| Formula | Symmetry | Method | G-modulus [GPa] | Modulus of elasticity in tension [GPa] | measured |
|---|---|---|---|---|---|
| CuNb3O8 | P21/c | r2SCAN | 55 | 146 | - |
| V4CrRu | Cmmm | r2SCAN | 109 | 284 | - |
| LiCuFeSnS4 | I-4 | r²SCAN+U | 24 | 63 | - |
| AlB2-type hafnium diboride | P6/mmm | r2SCAN | 253 | 572 | shear modulus = 223 GPa (ceramic), Young's modulus = 480 GPa (hexagonal) |